Simulation summary

Within r2SCAN, Ti5VRu6 in Immm, No. 71 is found to have a R at λ = 450 nm of 64 %, a R at λ = 550 nm of 61 %, a R at λ = 633 nm of 59 % and a R at λ = 650 nm of 59 %.
Within r2SCAN, Mg8Rh2Pt in C2/m, No. 12 is found to have a R at λ = 450 nm of 56 %, a R at λ = 550 nm of 56 %, a R at λ = 633 nm of 60 % and a R at λ = 650 nm of 61 %.
Sr2AgAu4Zn3 in P-4m2, No. 115 was studied in r2SCAN, where its R at λ = 450 nm equals 71 %, its R at λ = 550 nm equals 73 %, its R at λ = 633 nm equals 70 % and its R at λ = 650 nm equals 70 %.
Within r2SCAN, Zr3TcZn2 in P4/mmm, No. 123 is found to have a R at λ = 450 nm of 51 %, a R at λ = 550 nm of 52 %, a R at λ = 633 nm of 54 % and a R at λ = 650 nm of 53 %.